compound, space group, case, functional, remark, net magnetization [μB per atom]
monoclinic Co3NiAl2, "Cm, no. 8", -, hybrid DFT (HSE06), -, 0.99
tetragonal UCo5Si3, "P4/mmm, no. 123", +1.5% biaxial strain in the (001) plane, AM05, -, 0.62
monoclinic Pd3PtNi6, "Pm, no. 6", Pm order with 18% unlike pairs, hybrid DFT (HSE06), -, 0.75
tetragonal Cs2NaVClF5, "I4mm, no. 107", spins alternating (101) planes, HSEsol, -, 0.00
monoclinic VTiNbS6, "Cm, no. 8", -2.25% uniaxial strain along [010], HSE06+D3(BJ), -, 0.22
monoclinic Pt4NiCu5, "C2/m, no. 12", -, DFT (r2SCAN), -, 0.15
tetragonal Co5Ni4, "I4/mmm, no. 139", +0.75% shear strain between [001] and [110], BEEF-vdW, -, 1.17
Co3Mn2Ru2Ni, P-4m2, -, v2-sregTM, -, 0.63
Ni5Cu, P-6m2, -, hybrid DFT (HSE06), -, 0.72
tetragonal GdSnO, "P4/nmm, no. 129", -, TASK, -, 2.33
Mo2Ir3Co3, Pm, -, DFT (r2SCAN), -, 0.43
trigonal Co7Ni2Cu, "P3m1, no. 156", -2.4% uniaxial strain along [0001], DFT-PBEsol, -, 1.21
MnHfF6, Fm-3m, spins tetrahedral, hybrid DFT (HSE06), -, 0.00
tetragonal TiVO4, "I-4m2, no. 119", on the lattice of TiNbO4, DFT-PBEsol, -, 0.17
Mn2GeCl6, P-31m, -, rev-vdW-DF2, -, 1.11
Fe5Ni6Al, Immm, -, HSE03, -, 1.57
rhombohedral ordered CrTa0.5Nb0.5C2, "R-3m, no. 166", R-3m order with 40% unlike pairs, DFT-PBEsol, -, 0.38
rhombohedral FeCoPt5, "R3m, no. 160", +0.5% uniaxial strain along [0001], DFT (r2SCAN), -, 0.97
rhombohedral La2NiVO6, "R-3, no. 148", -, DFT-PBEsol, not the ground state, 0.25
monoclinic NiPS3 (nickel hexathiohypodiphosphate), "C2/m, no. 12", +2% uniaxial strain along [100], HSEsol, -, 0.00
tetragonal EuMg2Au2, "I4/mmm, no. 139", -, PBEsol+U+SOC, -, 1.44
orthorhombic CrNi3Al2, "Cmmm, no. 65", spins 120° spiral, DFT (LDA), -, 0.00
FeSnAl, I4mm, -, DFT (LDA), -, 0.31
tetragonal Mn3Rh, "P-4m2, no. 115", +3.6% shear strain between [001] and [110], DFT-PBEsol, -, 0.00
Ti3Ru, Fm-3m, at 2.5 GPa, DFT-PBEsol, -, 0.00
tetragonal LaMnGe, "P4/nmm, no. 129", -2% uniaxial strain along [001], r2SCAN+SOC, -, 1.11
monoclinic Co3Au3Ag2, "Pm, no. 6", -, hybrid DFT (HSE06), -, 0.00
CePd2Zn3, P6/mmm, -, DFT-PBEsol, -, 0.16
VS3, P-1, +3% shear strain between [100] and [010], rVV10, -, 0.00
Ba6Re2N6O, R-3, -1.6% biaxial strain in the (0001) plane, hybrid DFT (HSE06), -, 0.00
tetragonal MnZn, "P4/mmm, no. 123", spins parallel, PBEsol+SOC, -, 1.39
Sc2RuAlO6, R-3, -, DFT (r2SCAN), -, 0.10